transition-state theory on ωB97M-V//r2SCAN+rVV10 predicts that the reaction Zn(C2H5)2(g) + H* → ZnC2H5* + C2H6(g) (exchange with a surface group; the molecule's C atom bonds to the surface group's H atom, and the rest of the molecule stays on the surface) at a surface N adatom on H-covered 2×2 GaN(0001) with adsorbed N adatoms (surface cell area 1.05 nm²) (remark: not checked against measurements; a lower path may exist) has a lg(r/s⁻¹) per free surface site, gas → TS, 1 Torr, 700 °C of -2.8, a lg(r/s⁻¹) per free surface site, gas → TS, 1 Torr, 900 °C of -1.9, a lg(r/s⁻¹) per free surface site, gas → TS, 1 Torr, 1100 °C of -1.3, a log10 of the rate coefficient in s⁻¹ for crossing the barrier out of the adsorbed state at 700 °C of 5.2, a log10 of the rate coefficient in s⁻¹ for crossing the barrier out of the adsorbed state at 900 °C of 6.6 and a log10 of the rate coefficient in s⁻¹ for crossing the barrier out of the adsorbed state at 1100 °C of 7.6.